Simulation summary

At the PBEsol ΔSCF on r2SCAN+rVV10 geometries level, an N atom (in C4H10N; bonded to 2 C, and to Si of the surface) of reacted SiH2(NEt2)2 (split into C4H12NSi (on Si) and C4H10N (on Si)) on clean Si(100)-p(2×2) with buckled dimers (adsorbed at an areal density of 0.42/nm²) (remark: not checked against measurements; other products may be lower) shows a N 1s ΔE<sub>B</sub> vs. gas-phase BDEAS N bonded to 2 C and Si of -0.74 eV.

According to r2SCAN ΔSCF on r2SCAN+rVV10 geometries, an N atom (in C12H29N3Ta; bonded to C and Ta) of the adsorbed product of the step N-H* + Ta(NtBu)(NEt2)3 → N-Ta(NtBu)(NEt2)2* + HNEt2 on NH<sub>2</sub>- and NH-covered beta-phase Si<sub>3</sub>N<sub>4</sub>(0001) (6.0 and 6.0 per nm², respectively) (adsorbed at an areal density of 0.67/nm²) (remark: not checked against measurements; the product may have lower forms) has a core-level N 1s binding-energy shift (relative to N bonded to C and Ta in gaseous Ta(NtBu)(NEt2)3) of -0.78 eV, an initial-state part of the N 1s shift (relative to N bonded to C and Ta in gaseous Ta(NtBu)(NEt2)3) of 0.01 eV and a final-state (screening) part of the N 1s shift (relative to N bonded to C and Ta in gaseous Ta(NtBu)(NEt2)3) of -0.79 eV.

At the r2SCAN ΔSCF on HSE06 geometries level, an N atom (bonded to 4 Si at 1.75 to 1.93 Å; 2.1 Å from the defect's centre; 4.2 Å into the amorphous Si3N4 from the interface at the N face (000-1) of Al0.25Ga0.75N) at an N vacancy (charge +1; 4.0 Å into the amorphous Si3N4 from the interface at the N face (000-1) of Al0.25Ga0.75N) in a stack of Si<sub>3</sub>N<sub>4</sub> on polar Al<sub>0.25</sub>Ga<sub>0.75</sub>N surfaces (remark: atoms' shifts narrowly missed their lab check; one small model of the interface; includes this model's interface dipole) shows a N 1s binding energy shift referenced to the average in the interior of defect-free Al<sub>0.25</sub>Ga<sub>0.75</sub>N of 1.74 eV.

According to RPBE ΔSCF on r2SCAN+rVV10 geometries, an N atom (bonded to 2 H and C, and to Ru of the surface) of intact adsorbed MeNH2 on Ru(0001), with a quarter layer of O in hcp hollows (2×2) (coverage 0.99 per nm²) (remark: not checked against measurements) has a core-level N 1s binding-energy shift (relative to N bonded to 2 H and C in gaseous MeNH2, after adding the adsorbate-free surface's work function) of -0.25 eV.

According to PBEsol ΔSCF on r2SCAN+rVV10 geometries, an N atom (bonded to 2 H, and to 2 W of the surface) of intact adsorbed NH2 on adsorbate-free W(110) (adsorbed at an areal density of 0.88/nm²) (remark: not checked against measurements; at best metastable, as a reacted form is lower) has a N 1s BE shift from N with 3 bonded H neighbors in NH<sub>3</sub> vapor (WF of the adsorbate-free surface added) of -2.28 eV.

At the PBEsol ΔSCF on r2SCAN+rVV10 geometries level, an N atom (bonded to 2 C and Hf) of intact adsorbed Hf(NEt2)4 on adsorbate-free Mo(110) (adsorbed at an areal density of 0.65/nm²) (remark: not checked against measurements; the hole is probably overscreened in this small cell; a charge-transfer final state, so the main line may lie higher) shows a core-level N 1s binding-energy shift (relative to N bonded to 2 C and Hf in gaseous Hf(NEt2)4, after adding the adsorbate-free surface's work function) of 0.14 eV.

According to r2SCAN ΔSCF on HSE06 geometries, an N atom (bonded to 3 Si at 1.67 to 1.73 Å; 4.3 Å from the defect's centre; 3.7 Å into the amorphous Si3N4 from the other interface) at interstitial H (charge -1; 4.6 Å into the amorphous Si3N4 from the interface) in a stack of Si<sub>3</sub>N<sub>4</sub>/Si(001) stack (remark: atoms' shifts narrowly missed their lab check; one small model of the interface) has a N 1s core-level shift with respect to the mean binding energy in the interior of a-Si<sub>3</sub>N<sub>4</sub> without the defect of -0.72 eV.

According to PBEsol ΔSCF on r2SCAN+rVV10 geometries, an N atom (in C2H7GaN; bonded to 2 H and Ga; accepting an H bond from O) of the adsorbed product of the step O-GaEt2* + NH3 → O-GaEt(NH2)* + C2H6 (earlier: GaEt3 binds at O-H and loses Et as C2H6) on (101) face of alpha-cristobalite SiO<sub>2</sub> carrying 4.9 hydroxyls per square nanometre as single silanols (adsorbed at an areal density of 0.61/nm²) (remark: not checked against measurements; the product may have lower forms) has a N 1s XPS peak shift in binding energy, referenced to N with 3 bonded H neighbours in NH<sub>3</sub> vapour of -1.10 eV.

At the HSE06 ΔSCF on r2SCAN geometries level, the complex formed by lithium at an interstitial site and a substitutional nitrogen impurity at the oxygen site in monoclinic hafnium oxide (charge 0, on the O site with 4 Hf at 2.14 to 2.25 Å, atom: N with 1 Li at 2.09 Å, 4 Hf at 2.14 to 2.22 Å and 3 O at 2.61 to 2.68 Å, part of the defect) (remark: such values missed their lab check) shows a N 1s core-level binding energy shift relative to substitutional N on the O site in charge state -1 of 0.39 eV.

According to r2SCAN ΔSCF on HSE06 geometries, an N atom (bonded to 4 Ga at 1.89 to 2.01 Å; 2.8 Å from the defect's centre; 1.4 Å into the GaN from the interface at the Ga face (0001) of GaN) at an O vacancy with added F (charge 0; spin moment 1 μB; 1.0 Å into the amorphous SiO2 from the interface at the Ga face (0001) of GaN) in a stack of SiO<sub>2</sub> on polar GaN surfaces (remark: atoms' shifts narrowly missed their lab check; one small model of the interface; the mean of any spin-split line) has a N 1s binding energy shift referenced to the average in the interior of defect-free GaN of -0.22 eV.